Formula	Space group	System	Method	¹³C isotropic hyperfine parameter a_iso [MHz]	¹³C anisotropic hyperfine parameter b (A∥ = a + 2b) [MHz]	Spin density integrated over the atom's Voronoi cell [electrons]
4H-SiC	P6₃mc, #186	As substitutional on Si next to a Si vacancy (AsSi–VSi), 4H polytype, charge -2, spin 1/2, on the quasi-cubic site of Si and the quasi-cubic site of Si, about C1 symmetry, nucleus: C with 3 Si at 1.78 Å, 3.38 Å from the atom with the most spin	DD-PBE0 on HSE06 geometries	22.5	11.8	0.125